Co4UB4 [P4_2/nmc] | r2SCAN | formation energy from the elements: -0.34 eV atom⁻¹
Ni2Sr2O3F2 [Fmmm] | r2SCAN | formation energy from the elements: -2.27 eV atom⁻¹
BaCu2S2 [I4/mmm] | PBE | formation energy from the elements: -0.94 eV atom⁻¹
TaRbSe3 [P6_3mc] | r2SCAN+rVV10 | formation energy from the elements: -1.12 eV atom⁻¹
BaSrFe2O6 [R-3m] | PBE+U | formation energy from the elements: -2.16 eV atom⁻¹
Pd2RbCsF6 [Fm-3m] | r2SCAN | formation energy from the elements: -2.14 eV atom⁻¹
Ir3Ru3Th2B4 [Imm2] | BEEF-vdW | formation energy from the elements: -0.64 eV atom⁻¹
K2AgSb [Cmcm] | r2SCAN+rVV10 | formation energy from the elements: -0.48 eV atom⁻¹
ReNiF6 [Fm-3m] | r2SCAN+U | formation energy from the elements: -2.29 eV atom⁻¹
PtSi2As2 [P2_1] | r2SCAN+rVV10 | formation energy from the elements: -0.41 eV atom⁻¹
KMnTaCl7 [P42/mmc] | r2SCAN+rVV10 | formation energy from the elements: -1.75 eV atom⁻¹
defect chalcopyrite Ga2MnSe4 | PBE | formation energy from the elements: -0.55 eV atom⁻¹
Bi2Sr2Ra [C2/c] | r2SCAN+rVV10 | formation energy from the elements: -1.00 eV atom⁻¹
TaMn2As2F3 [C2] | r2SCAN+rVV10 | formation energy from the elements: -1.63 eV atom⁻¹
Gd2CS [R-3m] | PBE | formation energy from the elements: -1.23 eV atom⁻¹
Zr3N3SBr [Cmcm] | r2SCAN | formation energy from the elements: -1.84 eV atom⁻¹
SnFe3 [Pm-3m] | r2SCAN | formation energy from the elements: 0.09 eV atom⁻¹
Li3Sn [R-3m] | r2SCAN | formation energy from the elements: -0.43 eV atom⁻¹
Ta4Ni2N [Fd-3m] | r2SCAN | formation energy from the elements: -0.68 eV atom⁻¹
Cu5Co2La4Si8 [P-42m] | r2SCAN | formation energy from the elements: -0.57 eV atom⁻¹
KB2PO6 [Cc] | r2SCAN | formation energy from the elements: -2.47 eV atom⁻¹
matlockite-type BiOCl | rev-vdW-DF2 | formation energy from the elements: -1.43 eV atom⁻¹ [experiment: formation enthalpy = -87.3 kcal/mol (298 K)]
Sc2Sr3O5Br2 [I4/mmm] | r2SCAN+rVV10 | formation energy from the elements: -3.31 eV atom⁻¹
CuTiAs [P-62m] | r2SCAN | formation energy from the elements: -0.51 eV atom⁻¹